According to B3LYP-D4/C-PCM with no outer waters, [Pb(C$_{6}$H$_{4}$O$_{7}$)(H$_{2}$O)]²⁻ in aqueous solution (distorted seesaw, singlet, ligand bound by 1 alcohol O and 2 carboxyl O; ligand, in any protonation state: citrate) has a maximum harmonic vibrational wavenumber of 3815 cm⁻¹.
At the B3LYP-D4/C-PCM with no outer waters level, [Bi(H$_{3}$SiO$_{4}$)$_{2}$(H$_{2}$O)$_{3}$]+ (solvent: water) (roughly square pyramidal, singlet, ligand bound by 2 O, protonated at O ×6; ligand, in any protonation state: silicate) shows a maximum harmonic vibrational wavenumber of 3817 cm⁻¹.
At the B3LYP-D4/C-PCM with no outer waters level, the dication [Hf(C$_{7}$H$_{4}$O$_{3}$)(H$_{2}$O)$_{6}$]²⁺ in water (square antiprismatic, singlet, ligand bound by 1 carboxyl O and 1 phenolic O; ligand, in any protonation state: salicylate) shows a maximum harmonic vibrational wavenumber of 3813 cm⁻¹.
According to B3LYP-D4/C-PCM with no outer waters, [Sc(NO$_{3}$)(OH)(H$_{2}$O)$_{4}$]+ (solvent: water) (distorted pentagonal bipyramidal, singlet, ligand bound by 2 O; ligand, in any protonation state: nitrate) has a maximum harmonic vibrational wavenumber of 3847 cm⁻¹.
At the B3LYP-D4/C-PCM with no outer waters level, the uncharged aqueous species [Te(HO$_{2}$)$_{2}$(OH)$_{2}$(H$_{2}$O)] (distorted square pyramidal, singlet, ligand bound by 2 O, protonated at O ×2; ligand, in any protonation state: peroxide) shows a maximum harmonic vibrational wavenumber of 3836 cm⁻¹.
According to B3LYP-D4/C-PCM with no outer waters, aqueous [CuF(H2O)5]²⁺ (octahedral, triplet) has a maximum harmonic vibrational wavenumber of 3772 cm⁻¹.
According to B3LYP-D4/C-PCM with no outer waters, the uncharged aqueous species [WCl(OH)$_{3}$(H$_{2}$O)$_{2}$] (distorted octahedron, 2S+1 = 3) has a maximum harmonic vibrational wavenumber of 3817 cm⁻¹.
According to B3LYP-D4/C-PCM with no outer waters, aqueous [WF3(OH)2(H2O)]⁻ (octahedral, triplet) (remark: a species may have a lower form) has a maximum harmonic vibrational wavenumber of 3781 cm⁻¹.